Simulation summary

| Crystal | Space group | Functional | Shear modulus G [GPa] | Young's modulus E [GPa] |
|---|---|---|---|---|
| pyrochlore Lu₂Mn₂O₇ | - | r2SCAN+U | 126 | 317 |
| cubic GeOs | P2₁3 | r2SCAN | 72.5 | 194 |
| triclinic Se₃Sr₂ | P1̄ | r2SCAN+rVV10 | 18 | 47 |
| NaLiZnS2 | P3m1 | r2SCAN | 27 | 68 |